| Formula | Space group | Case | Theory | Remark | Result |
|---|---|---|---|---|---|
| α-cristobalite SiO2(101) with 4.9 single silanols per nm² | - | reaction O-BF2* + H2O → O-BF(OH)* + HF (co-reactant's ligand exchange; following O-H* + BF3 → O-BF2* + HF; the grafted B is bonded to one O of the surface), 1.63 nm² cell | r2SCAN+rVV10 | not checked against measurements | E$_{ads}$ before reaction (negative = bound) -0.95 eV; net energy change from isolated reactants to isolated products 0.07 eV; ΔE from infinitely separated reactants to infinitely separated products for the best of the sites tested -0.04 eV; energy change on going from infinitely separated reactants to surface-bound products, before any desorb -0.47 eV; desorption energy of the gas-phase product 0.54 eV |
| IrSi | Pnma | interstitial Sb | optB86b-vdW on r2SCAN geometries | not checked against measurements; it pushes an atom of Si off its site | solution energy of Sb relative to bulk Sb 2.86 eV |
| diamond-cubic Ge | Fd$\bar{3}$m, #227 | Ru on a lattice site (Ru$_\text{Ge}$), at the measured lattice, charge -1, spin 1/2, about C3v symmetry, nucleus: Ge with 1 Ru at 2.37 Å and 3 Ge at 2.45 Å, 2.37 Å from the atom with the most spin | PBEsol on HSE06 geometries | sensitive to the k-mesh; rough, as it's sensitive to the k-mesh; the isotropic part lacks core polarization | a$_{iso}$(⁷³Ge) -19.0 MHz; ⁷³Ge dipolar hyperfine constant T (A∥ = a$_{iso}$ + 2T) -2.20 MHz |
| amorphous In-Ga-Zn oxide (In:Ga:Zn = 2:1:3) | - | metal with a share of the trapped electrons at interstitial H (charge -1; with two electrons trapped on metals) | r2SCAN ΔSCF | not checked against measurements; a learned potential made the glass; some sites may ionize in a larger cell; some sites aren't minima in HSE06; most sites include a lasting rearrangement of the glass; most sites are probably less stable than at charge +1 | In 3d XPS BE shift variability between sites where the probed atom is In (1 SD, n = 29) 0.32 eV |